Calculated properties

* Mg diffusion along the Σ5(210)[001] STGB in fcc Rh: RPBE (remark: the same calculation in r2SCAN missed its lab check) vacancy-mediated migration barrier of substitutional Mg on Rh sites along [001], as an Mg–vacancy pair 1.60 eV, vacancy-mediated migration barrier of substitutional Mg on Rh sites along [1-20], as an Mg–vacancy pair 1.87 eV, Em^[001] (Mg interstitial/interstitialcy) 1.23 eV, Em^[1-20] (Mg interstitial/interstitialcy) 1.54 eV